Computed values

| formula | theory | result |
|---|---|---|
| P impurity in Al4Ga32N36 | HSE06 multiphonon capture (equal parabolas, linear coupling) plus radiative capture | base-10 logarithm of the hole capture coefficient -5.65 cm³/s |
| carbon–silicon complex in Al12Ga24N36 | HSE06 multiphonon capture (equal parabolas, linear coupling) plus radiative capture | base-10 logarithm of the hole capture coefficient -6.31 cm³/s |
| Ca impurity in GaN | HSE06 multiphonon capture (equal parabolas, linear coupling) plus radiative capture | base-10 logarithm of the hole capture coefficient -5.49 cm³/s |
| As in Ga34In2N36 | HSE06 multiphonon capture (equal parabolas, linear coupling) plus radiative capture | base-10 logarithm of the hole capture coefficient -6.44 cm³/s |
| Mg impurity in Al5Ga31N36 | HSE06 multiphonon capture (equal parabolas, linear coupling) plus radiative capture | base-10 logarithm of the hole capture coefficient -4.09 cm³/s |
| sodium–sulfur complex in Al30In6N36 | HSE06 multiphonon capture (equal parabolas, linear coupling) plus radiative capture | base-10 logarithm of the hole capture coefficient -8.61 cm³/s |
| Ca impurity in Ga30In6N36 | HSE06 multiphonon capture (equal parabolas, linear coupling) plus radiative capture | base-10 logarithm of the hole capture coefficient -5.19 cm³/s |
| Mg impurity in Al30In6N36 | VASP (PBE+U) | base-10 logarithm of the hole capture coefficient -5.67 cm³/s; E_PL 2.78 eV; radiative electron capture coefficient 0.364 10⁻¹³ cm³/s |